Simulation summary

Calculations on the B-C pair (B_Al–C_N) in AlN (charge 0, C1 but nearly Cs symmetry, atom: the defect's B, with 1 C and 3 N as neighbours) with r2SCAN meta-GGA yield a largest wavenumber from the one-atom partial Hessian (rest of the lattice frozen) of 752 cm^-1, an Einstein wavenumber along the intermediate principal axis (all other atoms fixed) of 554 cm^-1 and a ν̃_E (softest axis, all other atoms fixed) of 511 cm^-1.